Compound; Space group; System; Theory; Remark; Result
FeIn2Si; P63/mmc; -; LDA; -; "electronic density of states near the Fermi level (within about 0.2 eV) 0.573 states/eV per atom; spin polarization around the Fermi energy 40.54 %; maximum site-projected spin moment 0.932 μB"
TiZrS2Se2; P-3m1; at 6 GPa; LDA+SOC; -; electronic density of states near the Fermi level (within about 0.2 eV) 0.233 states/eV per atom
hexagonal Zr6NiGa2; P-62m, No. 189; under an applied pressure of 6 GPa; HSE; doubtful: the k-mesh, or the interpolation on it, may be too coarse; electronic density of states near the Fermi level (within about 0.2 eV) 0.879 states/eV per atom
orthorhombic Ta2NbWRu2; Cmmm, No. 65; under uniaxial strain of +3% in the [001] direction; HSE; -; "electronic density of states near the Fermi level (within about 0.2 eV) 0.455 states/eV per atom; E_strain 15.07 meV per atom; uniaxial tensile stress (negative in compression) 9.390 GPa"
vulcanite CuTe; -; +4.5% (001) biaxial strain, out-of-plane dimension fixed; r²SCAN+D3(BJ); doubtful; electronic density of states near the Fermi level (within about 0.2 eV) 0.412 states/eV per atom
tetragonal AlRh; I4_1/amd, No. 141; fixed AlCu cell; SG4; -; "electronic density of states near the Fermi level (within about 0.2 eV) 0.719 states/eV per atom; average electron speed at the Fermi level 4.080 10⁵ m/s; direction-averaged Drude plasma frequency 5.597 eV; Drude ħω_p (ab-plane component) 5.550 eV; intraband plasma frequency ω_p (E ∥ c) 5.688 eV; bulk resistivity × MFP, directional mean 8.305 10⁻¹⁶ Ω m²"
SrCa2LaNi; P4/mmm; -0.75% biaxial strain in the (100) plane; r²SCAN; -; "electronic density of states near the Fermi level (within about 0.2 eV) 0.718 states/eV per atom; E_strain 0.815 meV per atom; mean in-plane stress σ_∥ (positive = tensile) -0.484 GPa"
orthorhombic Ag2GeSSe2; Imm2, No. 44; -; GGA-PBEsol; -; "electronic density of states near the Fermi level (within about 0.2 eV) 0.229 states/eV per atom; Voigt–Reuss–Hill shear modulus 13.11 GPa; E_Hill 36.45 GPa; Poisson's ratio (Hill) 0.390; longitudinal acoustic velocity (polycrystalline average) 3.611 km/s; S-wave velocity of the polycrystalline material 1.532 km/s"
rhombohedral Ga2Se2Te; R-3m, No. 166; fixed Sb2Se2Te cell; LDA (VWN); -; electronic density of states near the Fermi level (within about 0.2 eV) 0.626 states/eV per atom
trigonal ReMoS3Te; P3m1, No. 156; under an applied pressure of 1.5 GPa; HSE06+D3(BJ); -; electronic density of states near the Fermi level (within about 0.2 eV) 0.268 states/eV per atom
tetragonal MgSc2Pd3; P4/mmm, No. 123; under an applied pressure of 5 GPa; r²SCAN+SOC; doubtful; electronic density of states near the Fermi level (within about 0.2 eV) 0.449 states/eV per atom
GdIr2Ga2; I4/mmm; -; r²SCAN; -; "electronic density of states near the Fermi level (within about 0.2 eV) 0.451 states/eV per atom; spin polarization around the Fermi energy -12.57 %; Voigt–Reuss–Hill shear modulus 59.81 GPa; E_Hill 157.8 GPa; elastic stiffness c11 217.2 GPa; elastic stiffness c12 107.4 GPa"
cubic Y3TiO; Pm-3m, No. 221; fixed Y3ZrO cell; OFR2; -; electronic density of states near the Fermi level (within about 0.2 eV) 1.500 states/eV per atom
cubic ScTa2; Fd-3m, No. 227; -; SCAN; -; electronic density of states near the Fermi level (within about 0.2 eV) 2.022 states/eV per atom
tetragonal LaTiSi; P4/nmm, No. 129; -; rev-vdW-DF2; -; electronic density of states near the Fermi level (within about 0.2 eV) 1.267 states/eV per atom
MoIr3; P63/mmc; +1.2% biaxial strain in the (11-20) plane; MS2; -; electronic density of states near the Fermi level (within about 0.2 eV) 0.597 states/eV per atom
tetragonal WNb2Si2; P4/mbm, No. 127; -; HISS; -; electronic density of states near the Fermi level (within about 0.2 eV) 0.391 states/eV per atom
trigonal SrMgCu2Si2; P-3m1, No. 164; fixed SrMgPt2Si2 cell; HSE; -; electronic density of states near the Fermi level (within about 0.2 eV) 0.352 states/eV per atom
rhombohedral Mo2Ti3Mn; R-3m, No. 166; -; HSE; doubtful: the k-mesh, or the interpolation on it, may be too coarse; electronic density of states near the Fermi level (within about 0.2 eV) 0.606 states/eV per atom
cubic ZnPdP; F-43m, No. 216; -; r²SCAN; -; "electronic density of states near the Fermi level (within about 0.2 eV) 0.425 states/eV per atom; average electron speed at the Fermi level 7.357 10⁵ m/s; direction-averaged Drude plasma frequency 6.359 eV; bulk resistivity × MFP, directional mean 9.359 10⁻¹⁶ Ω m²"
tetragonal SrFeCoP2; I-4m2, No. 119; -; GGA-PBEsol; -; "electronic density of states near the Fermi level (within about 0.2 eV) 0.440 states/eV per atom; Voigt–Reuss–Hill shear modulus 65.58 GPa; E_Hill 162.2 GPa; elastic stiffness c11 241.1 GPa; elastic stiffness c12 73.05 GPa; elastic stiffness c13 62.17 GPa"
orthorhombic PtNiSi2; Pmn2_1, No. 31; -; MS-PBEl; -; electronic density of states near the Fermi level (within about 0.2 eV) 0.281 states/eV per atom
tetragonal CaYRh2; P4/mmm, No. 123; -; GGA-PBEsol; doubtful; "electronic density of states near the Fermi level (within about 0.2 eV) 0.414 states/eV per atom; average electron speed at the Fermi level 6.122 10⁵ m/s"
rhombohedral AlPt2Zn2Ga2; R-3m, No. 166; -; HSE12s; -; electronic density of states near the Fermi level (within about 0.2 eV) 0.251 states/eV per atom